## Sc4CSeS2 (P-1)
DFT-r2SCAN results
density of states within about 0.4 eV of the Fermi level: 0.320 states/eV per atom
energy relative to the Cmmm order: 30.34 meV/atom

## Ag7Pb3 (C2/m)
DFT-PBEsol results
bulk modulus: 80 GPa

## ordered Cd0.5Hg0.5S (Pna2_1), +0.75% biaxial strain in the (001) plane
DFT-PBEsol results
remark: doubtful: the gap is so narrow that the bands may be inverted
hole mass (harmonic mean over directions): 0.131 m_e

## CrGe2 (P6_222), on the lattice of CrSi2
optB88-vdW+SOC results
theoretical band gap: 0.30 eV

## Rh2ZnNiBi8 (I4/mmm)
PBEsol+DMFT results
largest lasting moment of a d shell in the paramagnet: 0.053 μB
largest instantaneous moment of a d shell: 1.124 μB
mass enhancement of the quasiparticles: 1.076

## Zr4IrZn3 (Pmmm)
optB88-vdW results
remark: doubtful: it includes the strain energy of another functional's geometry
energy of formation: -0.47 eV per atom

## C20H16Cl4Cu4N4 (P-1)
rVV10 results
energy of formation: -0.17 eV per atom

## ordered HgS0.2Te0.8 (Imm2), +1% biaxial strain in the (010) plane
GAM results
energy relative to the unstrained cell: 0.961 meV/atom
mean in-plane stress, positive in tension: 0.497 GPa

## SrCaPd2Cd4Si2 (C2)
DFT-r2SCAN results
energy of formation: -0.40 eV per atom

## Sc4CoAg2Ga (R-3m)
DFT-PBEsol results
bulk modulus: 99 GPa

## Hf2SnSSe5 (P3m1)
r2SCAN+rVV10 results
remark: doubtful: it includes the strain energy of another functional's geometry
energy of formation: -1.23 eV per atom

## Sc7Ni2Te2 (Imm2)
PBEsol+DMFT results
largest lasting moment of a d shell in the paramagnet: 0.009 μB
largest instantaneous moment of a d shell: 1.032 μB
mass enhancement of the quasiparticles: 1.021

## TiNbSb (I4mm)
vdW-DF-cx results
bulk modulus: 148 GPa

## InPbTe2 (P4/mmm)
DFT-HSE06 results
remark: doubtful
mean Fermi velocity: 7.043 10⁵ m/s

## PtGeNiSi3 (Pm)
DFT-r2SCAN results
density: 7.518 g/cm³
mean distance to the nearest neighbour: 2.366 Å
lattice constant a: 4.940 Å
lattice constant b: 3.557 Å
lattice constant c: 10.37 Å
β of the conventional cell: 95.51 °

## Fe3Ir2Ni5 (P3m1)
PBEsol+DMFT results
largest lasting moment of a d shell in the paramagnet: 2.118 μB
largest instantaneous moment of a d shell: 2.528 μB